{"formula": "HfPtS4", "sg": "P2/m, no. 10", "xc": "GLLB-SC", "computed min. direct gap [eV]": 1.429}
{"formula": "TiSn2S3Se3", "sg": "P3m1", "case": "-2.25% biaxial strain in the (0001) plane, other dimensions held", "xc": "HSE06", "computed min. direct gap [eV]": 0.942}